Computed values

[vdW-DF3-opt2] WMoVC3 (P-6, No. 174): mean atomic volume = 10.0 A^3/atom
[r2SCAN] AgCuPS4 (I-4, No. 82), -4.5% biaxial strain in the (001) plane, other dimensions held: density of states within about 0.2 eV of the Fermi energy = 0.712 states/eV per atom, E_strain = 26.95 meV/atom, avg. in-plane stress (+ = tension) = -4.684 GPa
[r2SCAN] MgInAlTe4 (I-4), +1% uniaxial strain along [100] (remark: without LO-TO splitting): highest phonon wavenumber at q = 0 (without LO–TO splitting) = 317 cm⁻¹
[evGW@r2SCAN] Na2TlInBr4 (P2/m, No. 10): calculated lowest direct bandgap = 4.710 eV
[LDA] Mg6Au2Pd (P-3m1, No. 164): calculated band-gap energy = 0.00 eV
[PBEsol] MgLa2YN (P4/mmm): density of states within about 0.2 eV of the Fermi energy = 1.143 states/eV per atom, shear modulus (VRH average) = 29.67 GPa, Young's modulus (Voigt–Reuss–Hill average) = 75.10 GPa, elastic stiffness coefficient c11 = 112.2 GPa, elastic stiffness coefficient c12 = 37.66 GPa, elastic stiffness coefficient c13 = 39.50 GPa
[HSE06] L12 CrPt3, +0.75% biaxial strain in the (001) plane (remark: without LO-TO splitting): highest phonon wavenumber at q = 0 (without LO–TO splitting) = 198 cm⁻¹
[PBEsol] LuScTi4Co6 (I4/mmm, No. 139), at 5 GPa: mean atomic volume = 13.2 A^3/atom